Task: estimate the DFT (r2SCAN) result for the (C_O–Y_Zr) defect complex in baddeleyite (ZrO₂) (charge 0, at a 3-fold site of O, C1 symmetry, local vibrational mode: the only one, mainly a stretch of O-C) (remark: its lab check passed, but had no case like this).
Answer: vibrational frequency in the harmonic approximation 905 cm⁻¹, vibrational frequency in the harmonic approximation with the defect's C labelled as ¹³C rather than ¹²C 882 cm⁻¹ and harmonic LVM frequency with one ¹⁶O located 1.45 Å from the defect C replaced by ¹⁸O 890 cm⁻¹

Task: estimate the binary-encounter-Bethe (BEB) theory on G0W0 levels//ωB97X-D3(BJ) result for gaseous VI2 (name: vanadium diiodide) (remark: not checked against measurements).
Answer: total ionization cross section at an incident electron energy of 10 eV 0.0309 Å², total ionization cross section at an incident electron energy of 12 eV 1.80 Å², total ionization cross section at an incident electron energy of 15 eV 4.76 Å², total ionization cross section at an incident electron energy of 20 eV 8.32 Å², total ionization cross section at an incident electron energy of 30 eV 12.4 Å² and total ionization cross section at an incident electron energy of 50 eV 14.5 Å²

Q: What does DFT (r2SCAN) give for the (S_N–Va_N) defect complex in AlN (q = -2) (remark: such values missed their lab check)?
A: The initial-state N 1s core-level binding-energy shift relative to the perfect crystal, averaged over 2 atoms 2.7 Å from the defect center is -1.50 eV, the initial-state N 1s BE shift vs. pristine bulk (one atom, 3.4 Å from defect center) is -0.99 eV, the initial-state N 1s BE shift vs. pristine bulk (one atom, 4.0 Å from defect center) is -0.80 eV, the initial-state N 1s BE shift vs. pristine bulk (one atom, 4.1 Å from defect center) is -1.06 eV, the initial-state N 1s BE shift vs. pristine bulk (one atom, 4.2 Å from defect center) is -1.46 eV and the initial-state N 1s BE shift vs. pristine bulk (one atom, 4.3 Å from defect center) is -1.39 eV.

Task: estimate the HSE06 on r2SCAN geometries result for the recoil ejection of H from the surface of pristine Ge(100) in the p(2×2) buckled-dimer reconstruction after an uptake of 4.7 HCl nm⁻² (H atom 0.50 Å below the topmost atom, with 1 H-Ge bond to the surface, recoil along the outward surface normal, 1.28 nm² cell, 0 K) (remark: the same calculation in r2SCAN missed its lab check on differences between elements' cohesive energies).
Answer: ΔE for removal of neutral H to infinity (all atoms frozen) 3.23 eV